Formula, Space group, Case, Theory, Result
CdSrCs2As2, P-4m2, "Ra incorporated on the Cs sublattice (Ra(Cs)), 1 out of 8", DFT-r2SCAN, a 5.035 Å; lattice parameter c 8.514 Å; average distance from the dopant site to its 13 nearest neighbors 3.956 Å; ΔV_atom/V_atom 0.114 %
RhRu3La2Ge4, P-4m2, "neutral Ge vacancy (V(Ge)) (next to 1 Ge and 4 Ru), supercell of 30 atoms", DFT-HSE06, D(E) averaged from about 0.4 eV below to about 0.4 eV above E_F 0.423 states/eV per atom
SnCuCoSc, F-43m, "neutral Sc vacancy (V(Sc)), supercell of 32 atoms", DFT-HSE06, D(E) averaged from about 0.4 eV below to about 0.4 eV above E_F 0.569 states/eV per atom
Au2MnMg, -, "(110) slab, ≈9 Å thick, Mg → Cd substitution at the outermost Mg sites", N12, net magnetization 0.97 μB per atom
RuTlTeO6, P312, -, DFT-HSE06, maximum site-projected spin moment 1.159 μB
FeGeOS(010) surface, P212121, film thickness 3.6 Å, DFT-r2SCAN, D(E) averaged from about 0.2 eV below to about 0.2 eV above E_F 0.461 states/eV per atom; spin polarisation near the Fermi level 38.15 %; maximum site-projected spin moment 2.158 μB
Ti4CSb2P, P-3m1, -, DFT-r2SCAN, D(E) averaged from about 0.4 eV below to about 0.4 eV above E_F 0.595 states/eV per atom
Au4In4Te7Se, Cm, -, DFT-r2SCAN, mean atomic volume 34.2 Å3/atom
Ti2CSb(10-10) surface, P63/mmc, film thickness 8.3 Å, DFT-r2SCAN, γ_surf 2.24 J m⁻²
InScYN3, P4/nmm, -, DFT-HSE06, electron effective mass m* 0.39 m₀
AgKSiF6, P312, "Mg incorporated on the Ag sublattice (Mg(Ag)), 1 out of 6", r2SCAN+D3(BJ), total magnetic moment per cell 1 μB
Ga2STe2(100) surface, Imm2, film thickness 10.3 Å, DFT-r2SCAN, electron affinity (EA) 3.84 eV